Computed values

Within rev-vdW-DF2, adsorbed HCOOH on Ru(0001) (cyclopentadienyl precoverage 1.9 nm⁻²) (surface cell area 1.59 nm²) is found to have a sum of net atomic Bader charges over the adsorbate of -0.14 e, an adsorption-induced work function shift Δφ of -0.20 eV and an ω$_{max}$ of the adsorbate (harmonic) of 2971 1/cm.